With r2SCAN, we obtain for the (010) surface of SrAg2InGa (space group Imm2) (6.7 Å film) a surface formation energy of 0.82 J m⁻². Calculations on the (100) PdGeBi surface (space group C2/m, monoclinic) (13.1-Å-thick slab) with MACE-MPA-0 (machine-learned potential) yield a surface formation energy of 0.44 J m⁻². Calculations on the (100) Ta5Au surface (space group Cmmm, orthorhombic) (6.9-Å-thick slab) with HSE06 (remark: doubtful: it includes the strain energy of another functional's geometry) yield a surface formation energy of 2.76 J m⁻². Calculations on the (100) surface of La5AuSn2 (space group Pbam) (12.1 Å film) with BEEF-vdW (remark: doubtful: it includes the strain energy of another functional's geometry) yield a surface formation energy of 0.84 J m⁻². Calculations on the (110) BaAs3 surface (space group P2_1/c, monoclinic) (9.9-Å-thick slab) with r2SCAN yield a surface formation energy of 0.43 J m⁻². With r2SCAN, we obtain for the (11-20) La2AsBi surface (space group R-3m, rhombohedral) (8.9-Å-thick slab) a surface formation energy of 0.99 J m⁻². With rev-vdW-DF2, we obtain for the (100) Y3AsS2 surface (space group Immm, orthorhombic) (3.9-Å-thick slab) (remark: doubtful: it includes the strain energy of another functional's geometry) a surface formation energy of 1.30 J m⁻². With r2SCAN-L, we obtain for the (11-20) NiTeS2 surface (space group R-3m, rhombohedral) (3.4-Å-thick slab) (remark: doubtful: it includes the strain energy of another functional's geometry) a surface formation energy of 0.27 J m⁻².